At the r2SCAN+rVV10 level, the ZnEt2/Al(111) adsorption system with no coadsorbates (adsorbed without dissociation, 0.91/nm²) (remark: at best metastable, as a reacted form is lower in r2SCAN+rVV10) shows a shortest interfacial Zn-Al bond, adsorbate Zn to substrate Al of 2.58 Å, a largest adsorption-induced change in Zn-C bond length of 0.078 Å and a largest C-C bond length change upon adsorption of -0.011 Å.